According to r²SCAN+rVV10, the 121Sb nuclear gamma resonance (NGR) spectrum of Y5NiSb2 [Pnma] has an isomer shift against InSb (Sb) of 1.78 mm/s, a quadrupole coupling (Sb) of 2.51 mm/s, a field gradient Vzz (Sb) of -5.72 ×10²¹ V/m² and a field gradient's asymmetry (Sb) of 0.77.